Computed values

one Mo atom on free-standing pristine graphene was studied in RPBE on r2SCAN+rVV10 geometries (remark: the same calculation in r2SCAN+rVV10 missed its lab check), where its adsorption energy at the most stable site, relative to the isolated atom (positive = bound) equals -0.18 eV and its relative energy of the permeation transition state (reference: isolated atom) equals 6.80 eV.